First-principles data

Calculations on Pb2SnSe2Te in P-3m1 with rev-vdW-DF2 yield a computed E_LUMO − E_HOMO of 0.148 eV.
Calculations on Pb substituting for In (site 1 of 2) in In4GaAl3Sb8 in R3m (1 in 8) with LDA yield a computed E_LUMO − E_HOMO of 0.000 eV.
Calculations on Ni2Mo3O8 in P63mc with LDA yield a computed E_LUMO − E_HOMO of 0.000 eV.
With GW (G₀W₀@r2SCAN), we obtain for a neutral vacancy on the bromine sublattice in TlGeSbBr6 in P312 (27 atoms/cell) a computed E_LUMO − E_HOMO of 1.822 eV.
Calculations on substitutional vanadium on the germanium site (6-fold site) in orthorhombic CaGe2O5 (substituted fraction x = 1/8) with HSE06 yield a computed E_LUMO − E_HOMO of 3.539 eV, a total spin moment m_s of the cell of 1 μ_B and a largest local magnetic moment (spin contribution) of 0.857 μ_B.
With HSE06, we obtain for substitutional scandium on the strontium site in strontium peroxide in Cmcm (substituted fraction x = 1/16) a computed E_LUMO − E_HOMO of 2.518 eV, a total spin moment m_s of the cell of 1 μ_B and a largest local magnetic moment (spin contribution) of 0.789 μ_B.
With BLYP, we obtain for substitutional arsenic on the selenium site in ordered Mg0.5Cd0.25Zn0.25Se in I-42m (substituted fraction x = 1/16) a computed E_LUMO − E_HOMO of 0.000 eV.
Calculations on SrZrPdTe3 in P21/m with LDA yield a computed E_LUMO − E_HOMO of 0.000 eV.
With HISS, we obtain for SrCu2B2O6 in I4/mcm (remark: not the ground state) a computed E_LUMO − E_HOMO of 4.394 eV and a largest local magnetic moment (spin contribution) of 0.763 μ_B.
With HSE06, we obtain for a neutral Ba vacancy in BaPtTe in P63/mmc (24-atom cell) a computed E_LUMO − E_HOMO of 0.000 eV.
With HSE06, we obtain for substitutional antimony on the arsenic site in Ga4NPAs2 in Amm2 (substituted fraction x = 1/8) a computed E_LUMO − E_HOMO of 0.063 eV.
With AM05, we obtain for CeIrSb in Pnma a computed E_LUMO − E_HOMO of 0.000 eV.
With HSEsol, we obtain for double perovskite Cs2NaTbCl6 a computed E_LUMO − E_HOMO of 6.200 eV and a largest local magnetic moment (spin contribution) of 5.962 μ_B.
Calculations on Ba3Mg2Cu2Sb4 in P-3m1 with LDA yield a computed E_LUMO − E_HOMO of 0.147 eV.
With HSE06, we obtain for substitutional bismuth on the tellurium site (5-fold site) in Fr2Te3 in Cc (substituted fraction x = 1/18) (remark: doubtful: a missing or small moment may come from starting with too little spin, or none) a computed E_LUMO − E_HOMO of 0.000 eV.
Calculations on a neutral P vacancy (site 1 of 3) in In2PSb in Pm (24-atom cell) with PBEsol yield a computed E_LUMO − E_HOMO of 0.000 eV.